Simulation summary

* Cl at the Σ5 (310)[001] symmetric tilt grain boundary in fcc Ir, substituting on the most compressed Ir site, one solute atom per 0.94 nm²: r2SCAN meta-GGA (remark: this method missed its lab check) energy change on moving the solute from a substitutional site in bulk Ir to the segregation site 0.04 eV